First-principles data

SnGe4Si in P3m1, Bi substituting for Ge (next to 1 Si and 3 Sn), 1 in 16 by DFT (PBEsol) → calculated gap between filled and empty levels 0.000 eV
tetragonal Pb₄SnSSe₄ (100) in I4/m, 14.3 Å slab by r2SCAN meta-GGA → electron affinity 3.9 eV
orthorhombic PbO₂ in Pnma, Na_Pb, sublattice concentration 1/8 by DFT (PBEsol) → density of states within about 0.4 eV of the Fermi level 0.919 states/eV per atom
Pb4Sn2S2Te3Se in Cm by r2SCAN meta-GGA (remark: doubtful: it includes the strain energy of another functional's geometry) → energy of mixing from Pb2SnSTe2 and Pb2SnSSe2 in the P3m1 structure 7.236 meV/atom
WNi2Si3 in Pmc21 by PET-OMat-S (machine-learned potential) → volume 13 Å³ per atom
monoclinic GeBiSbTe₄ in Cm by r2SCAN+rVV10 → hole mass (harmonic mean over directions) 0.314 m_e
tetragonal TiRh₂Ni in P4/mmm by r2SCAN meta-GGA → density of states within about 0.4 eV of the Fermi level 0.843 states/eV per atom
rhombohedral CoNi₂Cu (112̄0) in R3̄m, 4.9 Å slab by EAM (force field) → surface energy 2.0 J/m²
tetragonal Ag₁₄InSn in P4/mmm, neutral Oᵢ, 32-atom simulation cell by r2SCAN+rVV10 → density of states within about 0.4 eV of the Fermi level 0.257 states/eV per atom
tetragonal KTlCl₂ in P4/mmm, neutral V_Tl, vs. pure elements, 32 atoms/cell by r2SCAN meta-GGA → formation energy 2.4 eV
trigonal Ni₂AuInSb in P3m1, Bi_Sb, sublattice concentration 1/6 by MACE-MPA-0 (machine-learned potential) → substitution energy 0.7 eV
ScNi2Au in P4/mmm, neutral Sc-on-Au antisite, 32-atom cell by HSE06 hybrid DFT → density of states within about 0.4 eV of the Fermi level 0.262 states/eV per atom
monoclinic PtPd₃P (110) in C2/m, 10.6 Å slab by r2SCAN+SOC → density of states within about 0.2 eV of the Fermi level 0.501 states/eV per atom
cubic Y₂IrNi in Fm3̄m, Hf_Y, sublattice concentration 1/16 by BEEF-vdW (remark: doubtful: it includes the strain energy of another functional's geometry) → substitution energy 0.0 eV
monoclinic MgZn₂Se₂Te in Cm by HSE06 hybrid DFT → calculated band gap 2.2 eV
tetragonal Sc₂IrO₆ (001) in P4₂/mnm, 14.0 Å slab by MACE-MPA-0 (machine-learned potential) → surface energy 1.4 J/m²